| formula | space group | system | method | conduction band minimum below the vacuum level [eV] |
|---|---|---|---|---|
| cubic CsKSnCl6 | No. 216 | (110)-oriented surface, 11.2 Å thick layer | DFT (PBE) | 4.67 |